Simulation summary

Q: What does r2SCAN give for a neutral Fe vacancy (V$_\text{Fe}$) (site 2 of 3) in Al1 Fe1 Sc1 (space group Amm2, orthorhombic) (supercell of 36 atoms)?
A: The density of states within about 0.4 eV of the Fermi level is 0.631 states/eV per atom, the spin polarisation near the Fermi level is -26.97 %, the net spin moment of the cell is 17.35 μB and the largest spin moment on one atom is 2.533 μB.